SrPdAgGa2 (P4/nmm)
functional: DFT (r2SCAN)
interband ε2 (0.5 eV): 40
interband ε2 (0.75 eV): 48
interband ε2 (1 eV): 46
interband ε2 (1.25 eV): 33
interband ε2 (1.5 eV): 22
interband ε2 (2 eV): 9.7

cubic InNb6Ta (Pm-3)
functional: DFT (r2SCAN)
interband ε2 (3 eV): 16
interband ε2 (5 eV): 11

Pd6InGa (P4/mmm)
functional: DFT (r2SCAN)
interband ε2 (0.5 eV): 43
interband ε2 (0.75 eV): 27
interband ε2 (1 eV): 24
interband ε2 (1.25 eV): 24
interband ε2 (1.5 eV): 28
interband ε2 (2 eV): 32

tetragonal MoPt2Ti (P4/mmm)
functional: DFT (r2SCAN)
interband ε2 (3 eV): 20
interband ε2 (5 eV): 11

hexagonal Au3BaPt (P63/mmc)
functional: DFT (r2SCAN)
interband ε2 (3 eV): 12
interband ε2 (5 eV): 6.4

MgRuSi4 (I4/mcm)
functional: DFT (r2SCAN)
interband ε2 (0.5 eV): 29
interband ε2 (0.75 eV): 16
interband ε2 (1 eV): 10
interband ε2 (1.25 eV): 11
interband ε2 (1.5 eV): 17
interband ε2 (2 eV): 19

tetragonal Si2Ta2Ti (P4/mbm)
functional: DFT (r2SCAN)
interband ε2 (3 eV): 15
interband ε2 (5 eV): 12

monoclinic Cu3Si (tricopper silicide) (C2/m)
functional: DFT (r2SCAN)
interband ε2 (0.5 eV): 34
interband ε2 (0.75 eV): 28
interband ε2 (1 eV): 27
interband ε2 (1.25 eV): 26
interband ε2 (1.5 eV): 21
interband ε2 (2 eV): 18

MgNb4Ir5 (P4/mmm)
functional: DFT (r2SCAN)
interband ε2 (0.5 eV): 71
interband ε2 (0.75 eV): 33
interband ε2 (1 eV): 14
interband ε2 (1.25 eV): 10
interband ε2 (1.5 eV): 11
interband ε2 (2 eV): 26

tetragonal Al2BaMgRh (P4/mmm)
functional: DFT (r2SCAN)
interband ε2 (0.5 eV): 12
interband ε2 (0.75 eV): 9.6
interband ε2 (1 eV): 10
interband ε2 (1.25 eV): 10
interband ε2 (1.5 eV): 11
interband ε2 (2 eV): 14

tetragonal Al3Pt4ScSr2 (P-4m2)
functional: DFT (r2SCAN)
interband ε2 (3 eV): 7.9
interband ε2 (5 eV): 5.2

orthorhombic C4SiTi6 (Cmcm)
functional: DFT (r2SCAN)
interband ε2 (3 eV): 16
interband ε2 (5 eV): 10